Simulation summary

We ran binary-encounter-Bethe (BEB) theory on G0W0 levels//ωB97X-D3(BJ) on gaseous BH3(NMe3) (name: trihydrido(trimethylamine)boron) (remark: not checked against measurements) and found that its total electron-impact ionization cross section at 12 eV is 0.462 Å², its total electron-impact ionization cross section at 15 eV is 1.75 Å², its total electron-impact ionization cross section at 20 eV is 5.04 Å², its total electron-impact ionization cross section at 30 eV is 9.91 Å², its total electron-impact ionization cross section at 50 eV is 13.8 Å² and its total electron-impact ionization cross section at 70 eV is 14.6 Å². We ran binary-encounter-Bethe (BEB) theory on G0W0 levels//ωB97X-D3(BJ) on gaseous BH2Et (name: ethylborane) (remark: not checked against measurements) and found that its total electron-impact ionization cross section at 12 eV is 0.0334 Å², its total electron-impact ionization cross section at 15 eV is 0.871 Å², its total electron-impact ionization cross section at 20 eV is 2.98 Å², its total electron-impact ionization cross section at 30 eV is 6.05 Å², its total electron-impact ionization cross section at 50 eV is 8.40 Å² and its total electron-impact ionization cross section at 70 eV is 8.81 Å².